PBEsol run on Rh2SnPb3 (#224) (remark: doubtful) finished: density of states within about 0.4 eV of the Fermi energy = 0.510 states/eV per atom, mixing enthalpy with respect to Fm-3m RhSn2 and Fm-3m RhPb2 = 20.31 meV/atom
PBEsol run on Mn4Al3Si (P4/mmm), +0.75% biaxial strain in the (001) plane finished: out-of-plane strain ε_⊥ for the (001) orientation = -1.198 %
PBEsol run on LiTaO3 (Pm-3m) (remark: doubtful: two programs disagree under PBEsol) finished: lowest zone-center optical phonon frequency (negative if imaginary) = -220.6 1/cm
DSH run on Ca3SeC3 (#65), uniaxially strained by +1.5% along [010], zero transverse strain finished: calculated minimum direct energy gap = 1.526 eV